Relaxed structures from a DFT study of Si2H6 adsorbed on bare monoclinic HfO2(001)

They can include metastable forms and reference structures, such as a clean host or a free molecule. Learned potentials proposed many of the starting structures, and made any amorphous part.

A slab (H6Hf32O64Si2), relaxed in r2SCAN+rVV10 with the first 24 atoms held:
104
Lattice="10.179 0 0 0 10.3684 0 0 0 31" pbc="T T F"
O 4.043 3.686 5
O 9.132 3.686 5
O 4.043 8.87 5
O 9.132 8.87 5
O 1.29 1.035 5.263
O 6.38 1.035 5.263
O 1.29 6.219 5.263
O 6.38 6.219 5.263
Hf 2.806 4.949 5.895
Hf 7.896 4.949 5.895
Hf 2.806 10.133 5.895
Hf 7.896 10.133 5.895
Hf 0.106 2.399 6.099
Hf 5.196 2.399 6.099
Hf 0.106 7.583 6.099
Hf 5.196 7.583 6.099
O 1.55 3.67 6.667
O 6.64 3.67 6.667
O 1.55 8.854 6.667
O 6.64 8.854 6.667
O 3.633 1.3 6.998
O 8.723 1.3 6.998
O 3.633 6.484 6.998
O 8.723 6.484 6.998
O 3.927 3.972 7.576
O 9.013 3.962 7.606
O 3.926 9.143 7.588
O 9.012 9.153 7.593
O 0.886 1.584 7.962
O 5.97 1.595 7.973
O 0.88 6.765 7.993
O 5.964 6.784 7.988
Hf 2.473 2.801 8.455
Hf 7.547 2.815 8.482
Hf 2.463 7.997 8.474
Hf 7.551 7.999 8.473
Hf 4.764 0.223 8.807
Hf 9.823 0.255 8.805
Hf 4.738 5.424 8.819
Hf 9.841 5.409 8.834
O 1.19 4.105 9.341
O 6.33 4.197 9.295
O 6.316 9.336 9.316
O 1.209 9.357 9.29
O 3.219 1.307 9.7
O 8.288 1.318 9.709
O 3.182 6.494 9.739
O 8.29 6.506 9.739
O 3.596 3.859 10.131
O 8.692 3.878 10.241
O 3.563 9.023 10.194
O 8.667 9.057 10.209
O 5.596 1.023 10.599
O 0.508 1.083 10.609
O 0.46 6.18 10.667
O 5.542 6.207 10.665
Hf 2.043 4.899 11.128
Hf 7.146 4.981 11.12
Hf 2.036 10.131 11.08
Hf 7.143 10.164 11.129
Hf 4.382 2.414 11.402
Hf 9.495 2.424 11.501
Hf 4.262 7.522 11.503
Hf 9.41 7.567 11.454
O 5.989 3.568 11.902
O 0.762 8.835 11.939
O 5.769 8.895 11.992
O 0.817 3.679 12.16
O 2.894 1.242 12.292
O 8.01 1.291 12.314
O 2.775 6.35 12.373
O 7.84 6.52 12.371
O 3.31 3.802 12.736
O 3.105 9.055 12.865
O 8.162 9.146 12.912
O 8.23 4.018 12.995
O 5.297 1.522 13.215
O 0.231 1.495 13.258
O 5.105 6.735 13.321
O 0.042 6.785 13.28
Hf 1.944 2.496 13.755
Hf 6.673 2.861 13.834
Hf 6.58 8.005 13.784
Hf 4.165 0.085 13.926
Hf 1.507 8.055 13.854
Hf 9.046 0.293 14.019
Hf 3.774 5.377 14.104
Hf 8.835 5.65 14.117
O 5.431 4.196 14.623
O 0.306 9.379 14.711
O 5.549 9.337 14.785
O 2.907 1.194 14.914
O 7.821 1.556 14.92
O 2.717 6.908 14.933
O 2.147 4.197 14.994
O 7.673 6.851 15.024
H 0.447 2.741 15.329
H 0.376 5.691 15.286
H 9.125 4.174 15.502
Si 0.63 4.222 15.763
Si 0.604 4.304 18.093
H 9.959 5.466 18.505
H 0.019 3.049 18.62
H 1.993 4.464 18.585

A slab (H6Hf32O64Si2), relaxed in r2SCAN+rVV10 with the first 24 atoms held:
104
Lattice="10.179 0 0 0 10.3684 0 0 0 31" pbc="T T F"
O 4.043 3.686 5
O 9.132 3.686 5
O 4.043 8.87 5
O 9.132 8.87 5
O 1.29 1.035 5.263
O 6.38 1.035 5.263
O 1.29 6.219 5.263
O 6.38 6.219 5.263
Hf 2.806 4.949 5.895
Hf 7.896 4.949 5.895
Hf 2.806 10.133 5.895
Hf 7.896 10.133 5.895
Hf 0.106 2.399 6.099
Hf 5.196 2.399 6.099
Hf 0.106 7.583 6.099
Hf 5.196 7.583 6.099
O 1.55 3.67 6.667
O 6.64 3.67 6.667
O 1.55 8.854 6.667
O 6.64 8.854 6.667
O 3.633 1.3 6.998
O 8.723 1.3 6.998
O 3.633 6.484 6.998
O 8.723 6.484 6.998
O 3.923 3.962 7.595
O 9.013 3.97 7.6
O 9.021 9.149 7.578
O 3.926 9.153 7.572
O 0.875 1.592 7.996
O 5.963 1.601 7.99
O 0.879 6.774 7.98
O 5.965 6.778 7.973
Hf 2.456 2.82 8.478
Hf 7.552 2.813 8.475
Hf 2.477 7.988 8.462
Hf 7.563 7.987 8.462
Hf 4.735 0.236 8.813
Hf 9.835 0.222 8.82
Hf 4.761 5.412 8.812
Hf 9.832 5.431 8.82
O 1.214 4.173 9.315
O 6.321 4.16 9.306
O 1.203 9.315 9.323
O 6.327 9.369 9.27
O 3.177 1.315 9.732
O 8.279 1.303 9.737
O 3.203 6.482 9.724
O 8.276 6.475 9.702
O 3.6 9.037 10.13
O 8.667 3.832 10.225
O 3.563 3.855 10.208
O 8.701 9.034 10.155
O 0.488 6.239 10.648
O 5.594 6.208 10.602
O 0.437 0.993 10.679
O 5.527 1.009 10.662
Hf 2.041 4.967 11.108
Hf 7.154 4.982 11.116
Hf 2.053 10.117 11.106
Hf 7.153 10.14 11.07
Hf 4.379 7.582 11.43
Hf 9.37 2.341 11.495
Hf 4.283 2.362 11.486
Hf 9.493 7.65 11.498
O 5.958 8.785 11.909
O 0.754 3.612 11.962
O 5.801 3.702 11.965
O 0.844 8.871 12.116
O 2.846 6.465 12.342
O 8.027 6.468 12.315
O 2.779 1.211 12.368
O 7.805 1.302 12.362
O 3.287 9 12.706
O 8.289 9.149 12.776
O 3.096 3.902 12.902
O 8.186 3.945 12.915
O 5.298 6.715 13.227
O 5.115 1.601 13.314
O 0.219 6.77 13.314
O 0.039 1.509 13.397
Hf 1.466 2.866 13.791
Hf 6.572 2.882 13.808
Hf 1.872 7.827 13.84
Hf 6.797 8.049 13.823
Hf 3.948 0.094 13.96
Hf 4.101 5.37 13.968
Hf 9.077 5.472 13.994
Hf 8.693 0.339 14.131
O 5.353 9.278 14.555
O 0.368 4.194 14.685
O 5.479 4.19 14.776
O 7.829 6.644 14.912
O 7.62 1.681 15.004
O 2.887 6.547 14.951
O 2.269 9.623 15.013
O 2.735 1.659 15.051
H 7.664 9.32 15.072
H 0.576 7.709 15.614
Si 1.92 0.548 16.025
Si 9.922 8.935 16.045
H 0.597 1.217 16.129
H 9.014 8.279 17.025
H 0.823 9.464 16.994
H 2.642 0.427 17.303

A slab (H6Hf32O64Si2), relaxed in r2SCAN+rVV10 with the first 24 atoms held:
104
Lattice="10.179 0 0 0 10.3684 0 0 0 31" pbc="T T F"
O 4.043 3.686 5
O 9.132 3.686 5
O 4.043 8.87 5
O 9.132 8.87 5
O 1.29 1.035 5.263
O 6.38 1.035 5.263
O 1.29 6.219 5.263
O 6.38 6.219 5.263
Hf 2.806 4.949 5.895
Hf 7.896 4.949 5.895
Hf 2.806 10.133 5.895
Hf 7.896 10.133 5.895
Hf 0.106 2.399 6.099
Hf 5.196 2.399 6.099
Hf 0.106 7.583 6.099
Hf 5.196 7.583 6.099
O 1.55 3.67 6.667
O 6.64 3.67 6.667
O 1.55 8.854 6.667
O 6.64 8.854 6.667
O 3.633 1.3 6.998
O 8.723 1.3 6.998
O 3.633 6.484 6.998
O 8.723 6.484 6.998
O 3.921 3.975 7.603
O 9.018 3.961 7.587
O 3.928 9.149 7.582
O 9.022 9.153 7.567
O 0.877 1.595 7.987
O 5.963 1.594 7.997
O 0.878 6.773 7.973
O 5.96 6.778 7.992
Hf 2.463 2.811 8.476
Hf 7.555 2.812 8.469
Hf 2.473 7.983 8.462
Hf 7.574 7.979 8.455
Hf 4.751 0.22 8.823
Hf 9.828 0.233 8.812
Hf 4.737 5.43 8.831
Hf 9.852 5.407 8.814
O 1.228 4.147 9.319
O 6.306 4.174 9.299
O 6.306 9.32 9.305
O 1.232 9.356 9.284
O 3.189 1.303 9.742
O 8.263 1.301 9.728
O 3.185 6.48 9.71
O 8.297 6.473 9.702
O 8.703 9.03 10.119
O 3.58 3.836 10.222
O 8.654 3.831 10.187
O 3.61 9.031 10.165
O 0.514 6.209 10.609
O 0.44 1.015 10.663
O 5.521 0.972 10.683
O 5.561 6.216 10.698
Hf 7.128 4.927 11.091
Hf 2.066 4.971 11.128
Hf 2.063 10.145 11.074
Hf 7.154 10.101 11.094
Hf 9.515 7.611 11.425
Hf 9.353 2.346 11.493
Hf 4.3 2.351 11.49
Hf 4.375 7.649 11.511
O 5.851 3.59 11.936
O 0.893 8.788 11.935
O 0.662 3.734 11.991
O 5.958 8.817 12.066
O 2.948 6.443 12.321
O 7.985 6.438 12.286
O 7.844 1.2 12.358
O 2.691 1.317 12.377
O 8.395 9.028 12.708
O 3.183 9.179 12.798
O 3.062 3.941 12.91
O 8.176 3.889 12.875
O 10.161 1.588 13.326
O 0.203 6.768 13.264
O 5.099 1.519 13.371
O 5.239 6.875 13.457
Hf 7.046 7.7 13.688
Hf 6.574 2.835 13.842
Hf 1.443 2.88 13.801
Hf 9.232 5.322 13.933
Hf 1.656 8.123 13.905
Hf 3.931 5.48 14.022
Hf 8.88 0.196 14.06
Hf 3.568 0.434 14.088
O 0.266 9.394 14.607
O 5.402 4.189 14.673
O 0.393 4.175 14.812
O 7.949 6.413 14.908
O 2.644 6.626 14.927
O 7.725 1.636 14.966
O 2.506 1.72 15.017
O 7.171 9.336 14.975
H 2.902 9.296 15.175
H 5.079 0.299 15.653
Si 6.246 9.869 16.234
H 5.569 8.672 16.799
H 8.829 0.723 17.482
H 6.931 2.277 17.645
Si 7.377 0.872 17.753
H 7.102 0.374 19.127
